crystal & system & method & result \\
\hline
activated complex in the gas-phase protolytic reaction between SiCl(CH3)(OH)2 and H2O that yields SiCl(OH)3 and CH4 & via the spin-singlet route & ωB97X-D3(BJ) & H-C distance (forming bond) 1.32 Å; H-C Mayer bond order (forming bond) 0.46 \\
activated complex in the gas-phase protolytic reaction between Ga(C2H5)F2 and HF that yields GaF3 and C2H6 & via the spin-singlet route & ωB97X-D3(BJ) & H-C distance (forming bond) 1.44 Å; H-C Mayer bond order (forming bond) 0.38 \\
product complex of the gas-phase protolysis Ir(EtCp)(CO)2 + HI → IrI(CO)2 + EtCpH & singlet; EtCpH: 1-ethylcyclopentadiene & ωB97X-D3(BJ) & H-C distance (bond that the reaction forms) 1.10 Å; H-C Mayer bond order (bond that the reaction forms) 0.95 \\
the transition state of the gas-phase protolysis Co(CH2CHCH2)(CO)3 + HI → CoI(CO)3 + CH3CHCH2 & singlet path & ωB97X-D3(BJ) & H-C distance (forming bond) 1.39 Å; H-C Mayer bond order (forming bond) 0.36 \\
transition state of the gas-phase protolysis ScCp2Cl + HCOOH → Sc(HCOO)CpCl + CpH & via the spin-singlet route & ωB97X-D3(BJ) & H-C distance (forming bond) 1.33 Å; H-C Mayer bond order (forming bond) 0.48 \\
the gas-phase protolysis Ni(EtCp)2 + HI → Ni(EtCp)I + EtCpH & EtCpH: 1-ethylcyclopentadiene & ωB97X-D3(BJ) & H-C distance (new bond in the second product) 1.11 Å; H-C Mayer bond order (new bond in the second product) 0.92 \\
the transition state of the gas-phase silylation Pt(CH3)2(cod) + SiHCl3 → Pt(SiCl3)(CH3)(cod) + CH4 & singlet path, step 1 of 2; cod: 1,5-cyclooctadiene & ωB97X-D3(BJ) & H-C distance (bond that the reaction forms) 2.75 Å; H-C Mayer bond order (bond that the reaction forms) 0.00 \\
transition state of the gas-phase protolysis Co(EtCp)2 + HI → Co(EtCp)I + EtCpH & quartet path; EtCpH: 1-ethylcyclopentadiene & ωB97X-D3(BJ) & H-C distance (forming bond) 1.80 Å; H-C Mayer bond order (forming bond) 0.14 \\
product complex of the gas-phase protolysis Ni(EtCp)2 + HCl → Ni(EtCp)Cl + EtCpH & triplet; EtCpH: 1-ethylcyclopentadiene & ωB97X-D3(BJ) & H-C distance (bond that the reaction forms) 1.10 Å; H-C Mayer bond order (bond that the reaction forms) 0.91 \\
reactant complex (RC) of the protolysis Ga(C2H5)2Cl(g) + HCl(g) → Ga(C2H5)Cl2(g) + C2H6(g) & singlet state & ωB97X-D3(BJ) & H-C distance (bond that the reaction forms) 3.80 Å; H-C Mayer bond order (bond that the reaction forms) 0.00 \\
the gas-phase protolysis NiCp(NO) + HCl → NiCl(NO) + CpH & - & ωB97X-D3(BJ) & H-C distance (new bond in the second product) 1.11 Å; H-C Mayer bond order (new bond in the second product) 0.92 \\
transition state of the gas-phase reaction Ru(C2H5)Cp(CO)2 + Si(OH)(OSiH3)3 → Ru(OSi(OSiH3)3)Cp(CO)2 + C2H6 & singlet path, step 2 of 2; second reactant: a molecular model of a lone silanol; surface modeled: silica & ωB97X-D3(BJ) & H-C distance (bond that the reaction forms) 1.12 Å; H-C Mayer bond order (bond that the reaction forms) 0.81 \\
activated complex in the gas-phase protolytic reaction between W(CH3)6 and N2H4 that yields W(NH2NH)(CH3)5 and CH4 & via the spin-singlet route & ωB97X-D3(BJ) & H-C distance (forming bond) 1.48 Å; H-C Mayer bond order (forming bond) 0.40 \\
the transition state of the gas-phase protolysis Pt(CH3)I(CO)2 + HI → PtI2(CO)2 + CH4 & singlet path & ωB97X-D3(BJ) & H-C distance (forming bond) 1.44 Å; H-C Mayer bond order (forming bond) 0.35 \\
the transition state of the gas-phase protolysis Pt(MeCp)(CH3)3 + HBr → Pt(MeCp)(CH3)2Br + CH4 & singlet path, step 1 of 2 & ωB97X-D3(BJ) & H-C distance (bond that the reaction forms) 1.35 Å; H-C Mayer bond order (bond that the reaction forms) 0.44 \\
product complex of the gas-phase protolysis Cu(P(CH3)3)Cp + HCl → Cu(P(CH3)3)Cl + CpH & singlet state & ωB97X-D3(BJ) & H-C distance (bond that the reaction forms) 1.10 Å; H-C Mayer bond order (bond that the reaction forms) 0.91 \\
transition state of the gas-phase protolysis Co(EtCp)2 + CH3OH → Co(CH3O)(EtCp) + EtCpH & doublet path; EtCpH: 1-ethylcyclopentadiene & ωB97X-D3(BJ) & H-C distance (forming bond) 1.29 Å; H-C Mayer bond order (forming bond) 0.57 \\
the transition state of the gas-phase protolysis Co(CH2CHCH2)(CO)3 + (CH3)2NNH2 → Co(CH3N(CH3)NH)(CO)3 + CH3CHCH2 & singlet path & ωB97X-D3(BJ) & H-C distance (forming bond) 1.36 Å; H-C Mayer bond order (forming bond) 0.61 \\
post-reaction complex of the gas-phase protolysis Pt(CH2CHCH2)2 + HI → Pt(CH2CHCH2)I + CH3CHCH2 & singlet state & ωB97X-D3(BJ) & H-C distance (bond that the reaction forms) 1.10 Å; H-C Mayer bond order (bond that the reaction forms) 0.96 \\
transition state of the gas-phase protolysis Ru(CH3)Cp(CO)2 + HI → Ru(CH3)I(CO)2 + CpH & via the spin-singlet route & ωB97X-D3(BJ) & H-C distance (forming bond) 1.26 Å; H-C Mayer bond order (forming bond) 0.54 \\